SrMgZn2Ge2 in P-3m1 by hybrid DFT (HSE06) (remark: doubtful: it includes the strain energy of another functional's geometry) -> ΔEf -0.35 eV atom⁻¹
Ti7AlN2 in Fm-3m by hybrid DFT (HSE06) (remark: doubtful: it includes the strain energy of another functional's geometry) -> ΔEf -0.91 eV atom⁻¹